When Nb4VN5 (P-6m2) is calculated with r²SCAN-L, the density of states within about 0.4 eV of the Fermi level is 0.166 states/eV per atom.

When the Hf_Ca defect in CaMgSb (#139) (1 in 18) is calculated with DFT-PBEsol, the density of states within about 0.4 eV of the Fermi level is 0.249 states/eV per atom.

We ran DFT-r2SCAN on the V_Pt^{×} defect (site 3 of 4) in Hf2Pt9Pd (#123) (24-atom cell) (remark: doubtful) and found that its density of states within about 0.4 eV of the Fermi level is 0.760 states/eV per atom.

When Al3NiTe4Br4 (#1) is calculated with DFT (LDA), the density of states within about 0.4 eV of the Fermi level is 0.269 states/eV per atom, the spin polarisation near the Fermi level is -4.55 % and the largest spin moment on one atom is 0.507 μB.

We ran DFT-HSE06 on the V_Pd^{×} defect in MnPd3 (#194) (24-atom cell) and found that its density of states within about 0.4 eV of the Fermi level is 0.436 states/eV per atom, its spin polarisation near the Fermi level is -41.56 %, its net spin moment of the cell is 30.15 μB and its largest spin moment on one atom is 4.491 μB.

When Ni8Au (#139) is calculated with HISS, the density of states within about 0.4 eV of the Fermi level is 0.239 states/eV per atom, the spin polarisation near the Fermi level is -9.03 % and the largest spin moment on one atom is 0.977 μB.

We ran SG4 on La5P4S (#12) and found that its density of states within about 0.4 eV of the Fermi level is 0.240 states/eV per atom.

We ran DFT (LDA) on the Mg_Ni^{×} defect in MgScNi4 (#216) (24-atom cell) and found that its density of states within about 0.4 eV of the Fermi level is 0.744 states/eV per atom.

We ran DFT-r2SCAN on the Sn_Al defect in NiAs-type aluminum monophosphide (#194) (1 in 36) and found that its density of states within about 0.4 eV of the Fermi level is 0.151 states/eV per atom.

When the V_Co^{×} defect in Mo2Ru3Co3 (#187) (24-atom cell) is calculated with rMS-RPBEl, the density of states within about 0.4 eV of the Fermi level is 0.924 states/eV per atom.

When the Sn_In defect in Bi2Te3-type indium sesquitelluride (1 in 14) is calculated with HSE06+D3(BJ), the density of states within about 0.4 eV of the Fermi level is 0.205 states/eV per atom.

We ran DFT-r2SCAN on a neutral Se interstitial in TaW3SSe7 (Pm) (24-atom cell) (remark: doubtful: the cells may differ in a second way, such as a distortion that only some of them made, so their differences needn't come from the stated change) and found that its density of states within about 0.4 eV of the Fermi level is 0.233 states/eV per atom.